At the LAK ΔSCF on r2SCAN geometries level, a Ga atom (with a share of the trapped electrons; neighbours O at 1.85, 1.88 and 1.90 Å; nearest metal In at 2.64 Å; 1.59 Å from the defect) at an O vacancy (charge 0; the missing O was bonded to 1 In, 1 Ga and 1 Zn; nearest metals In at 1.4 Å, Ga at 1.6 Å, Zn at 2.3 Å, Zn at 2.8 Å and Zn at 3.0 Å) in amorphous InGaZnO$_{4}$ (a-InGaZnO$_{4}$) (remark: not checked against measurements; a learned potential made the glass) shows a Ga 2p core-level binding energy shift relative to the Ga average in the defect-free film of -0.37 eV.